Calculated properties

When the H interstitial adjacent to Y at the Hf position in ordered Hf$_{0.5}$Zr$_{0.5}$O$_{2}$ (Pc) (polar orthorhombic phase, Hf and Zr in alternate (001) planes, charge -1, spin 1/2, about C1 symmetry, nucleus: O with 2 Zr at 2.11 to 2.30 Å and 2 Hf at 2.13 to 2.20 Å, 2.3 Å from the atom with the most spin) is calculated with r²SCAN on HSE06 geometries (remark: this charge is never the stable one; in a test radical the isotropic part was over 25% off the all-electron value), the isotropic ¹⁷O hyperfine coupling a is -11.4 MHz and the axial ¹⁷O hyperfine coupling b (A∥ = a + 2b) is -3.30 MHz.
We ran PW6B95-D3(BJ)//ωB97X-D3(BJ) on the reactant complex of the gas-phase abstraction Ni(EtCp)2 + F → Ni(cyclo[C(CHCH3)CHCHCHCH])(EtCp) + HF (S = 1/2) (remark: not checked against measurements) and found that its enthalpy at 298 K relative to the separated reactants is -207.4 kJ/mol.
We ran PBEsol on HSE06 geometries on the Mo interstitial in 4H-carborundum (4H polytype, charge +1, spin 1/2, about C3v symmetry, nucleus: C with 4 Si at 1.83 to 2.06 Å and 1 Mo at 2.19 Å, 2.19 Å from the atom with the most spin, mean of 3 alike) and found that its isotropic ¹³C hyperfine coupling a is 0.32 MHz, its axial ¹³C hyperfine coupling b (A∥ = a + 2b) is 5.60 MHz and its net spin on the atom (in its Voronoi cell) is 0.067 electrons.
When Ni–CH$_{2}$CHCH$_{2}$ bond cleavage in adsorbed Ni(CH$_{2}$CHCH$_{2}$), giving Ni* + CH$_{2}$CHCH$_{2}$*, on Ni(111) is calculated with harmonic transition-state theory on optB88-vdW//rev-vdW-DF2 (remark: the same calculation in rev-vdW-DF2 missed its lab check on barriers), the log10 of the forward rate constant in s⁻¹ (200 °C) is 7.4, the log10 of the forward rate constant in s⁻¹ (300 °C) is 8.2, the log10 of the forward rate constant in s⁻¹ (400 °C) is 8.7 and the log10 of the backward rate constant in s⁻¹ (300 °C, per site at unit coverages) is 10.7.